- thermal atomic layer deposition of NiSi on NiSi(010) (Ni/Si-terminated, axes b < a < c), doses Ni(CO)<sub>4</sub>, SiH<sub>4</sub>, H<sub>2</sub> in sequence, doses: 10 Pa for 2 s then 100 Pa for 10 s then 100 Pa for 10 s, with 5 s purges: a mean-field microkinetic model on r2SCAN+rVV10//rev-vdW-DF2 (worse than guessing on published processes) (remark: this model missed its lab check; growth from the precursor alone may be false; the model has no sink for the precursor's carbon, so any that stays limits growth; saturation is unsure, as dense layers rebuild the surface; unlimited, CVD-like growth from an endless supply of gas, off the film's composition, with solid C favoured; not yet steady) net growth per cycle (GPC) of Ni at 300 °C 900 atoms/nm², net growth per cycle (GPC) of Si at 300 °C 1800 atoms/nm²
- thermal ALD of Ni on Ni(111) from Ni(iPr-dad)2, then O2, then CH3OH, doses: 10 Pa for 2 s then 100 Pa for 10 s then 100 Pa for 10 s, with 5 s purges, iPr-dad: 1,4-diisopropyl-1,4-diazabutadiene: a mean-field microkinetic model on r2SCAN+rVV10//rev-vdW-DF2 (worse than guessing on published processes) (remark: this model missed its lab check; the model has no sink for the precursor's carbon, so any that stays limits growth; saturation is unsure, as dense layers rebuild the surface; self-limited growth) net growth per cycle (GPC) of Ni at 300 °C 1.3 atoms/nm², net growth per cycle (GPC) of Ni at 400 °C 0.45 atoms/nm²